First-principles data

At the HSE06 level, TaCrGe (space group P$\bar{6}$2m) shows a density of states within about 0.2 eV of the Fermi level of 0.421 states/eV per atom. According to HSE06, the SrCu$_3$Ge$_2$ (100) surface (space group C2/m) (14.2 Å thin film) has a density of states within about 0.2 eV of the Fermi level of 0.224 states/eV per atom. According to LDA, the Ag$_4$Sn (101) surface (space group I4/m) (7.1 Å thin film) has a density of states within about 0.2 eV of the Fermi level of 0.395 states/eV per atom. According to r²SCAN, the LuPo (110) surface (space group Fm$\bar{3}$m) (6.5 Å thin film) (remark: doubtful) has a density of states within about 0.2 eV of the Fermi level of 0.823 states/eV per atom. According to PBEsol, the (010) surface of Y6AuSe5 (space group C2/m) (12.1 Å film) has a density of states within about 0.2 eV of the Fermi level of 0.492 states/eV per atom. According to MS-PBEl, the TiCoAl (001) surface (space group Cmcm) (10.0 Å thin film) has a density of states within about 0.2 eV of the Fermi level of 0.815 states/eV per atom. At the rMS-RPBEl level, SrInN (space group P4/nmm) shows a density of states within about 0.2 eV of the Fermi level of 0.169 states/eV per atom. At the WC level, NbAu$_4$ (space group I4/m) shows a density of states within about 0.2 eV of the Fermi level of 0.919 states/eV per atom. At the rMS-RPBEl level, the WN (110) surface (space group Pm$\bar{3}$m) (3.9 Å thin film) shows a density of states within about 0.2 eV of the Fermi level of 0.789 states/eV per atom. According to BEEF-vdW, the NiPS (010) surface (space group Pca2$_1$) (11.0 Å thin film) has a density of states within about 0.2 eV of the Fermi level of 0.544 states/eV per atom. According to r²SCAN, IrRh2NiAl4 (space group R-3m) has a density of states within about 0.2 eV of the Fermi level of 0.619 states/eV per atom. At the PBEsol level, the PtNiAgAl$_3$ (11$\bar{2}$0) surface (space group P3m1) (8.6 Å thin film) shows a density of states within about 0.2 eV of the Fermi level of 0.414 states/eV per atom. At the HSEsol level, the (10-10) surface of La3Rh2CuIn3 (space group P-62m) (13.0 Å film) (remark: doubtful) shows a density of states within about 0.2 eV of the Fermi level of 0.421 states/eV per atom. At the r²SCAN level, the TiVN (11$\bar{2}$0) surface (space group P3m1) (8.7 Å thin film) shows a density of states within about 0.2 eV of the Fermi level of 0.535 states/eV per atom, a spin polarisation near the Fermi level of 12.24 % and a largest spin moment on one atom of 1.410 μB. According to HSE06, the Cu$_2$SiTe$_3$ (100) surface (space group Imm2) (6.3 Å thin film) has a density of states within about 0.2 eV of the Fermi level of 0.676 states/eV per atom. At the r²SCAN level, the (100) surface of HfNb2TiO8 (space group Cmm2) (10.1 Å film) shows a density of states within about 0.2 eV of the Fermi level of 0.211 states/eV per atom, a spin polarisation near the Fermi level of 41.84 % and a largest spin moment on one atom of 0.554 μB.